When a surface Al atom (bonded to 4 N; 1.8 Å below the surface's top heavy atom; one of 12 alike) of NH2-terminated AlN(0001) with NH3 replacing NH2 on one in four of the top Al atoms is calculated with HSE06 ΔSCF on r²SCAN+rVV10 geometries (remark: its lab check passed, but had no case like this; the slab has an unscreened polarization field; its calibration, in a metal, may not carry over), the Al 2p3/2 core ionization energy (vacuum-level reference, calibrated using one measured peak) is 76.99 eV.